| crystal | case | functional | remark | result |
|---|---|---|---|---|
| surface reaction SiCl2_ads → SiCl_ads + Cl_ads on Ru(0001) with 15.7 × 10¹⁴ cm⁻² of preadsorbed Si | surface cell area 1.02 nm² | RPBE//rev-vdW-DF2 | the layer is metastable | forward barrier E_a,fwd, referenced to the adsorbed reactant 0.36 eV; reverse reaction barrier with respect to separately adsorbed products 0.45 eV; transition-state energy referenced to the vapour-phase reactant -1.07 eV; transition-state energy relative to that on the clean surface, both referenced to the gas phase 1.31 eV |
| CH3C(CH3)OH* → CH3C(CH3)O* + H* on Mo(110) | - | r2SCAN+rVV10//rev-vdW-DF2 | the same calculation in rev-vdW-DF2 missed its lab check | forward barrier E_a,fwd, referenced to the adsorbed reactant 0.59 eV |